Computed values

Li5Cu (space group P4/mmm), on the lattice of Ag5Cu by DFT-PBEsol -> DOS near E_F (about ±0.2 eV) 0.420 states/eV per atom
In2Sb2S3Te3 (space group R-3m, #166) by HSE06+D3(BJ) -> volume 25.4 Å³/atom
calcium magnesium selenide Ca3MgSe4 (space group Imm2, #44) by MACE-MPA-0 (machine-learned potential) -> volume 30.6 Å³/atom
Au2CdHfSe2Te2 (space group Fmm2, #42) by DFT-r2SCAN -> calculated band gap E_g 0.62 eV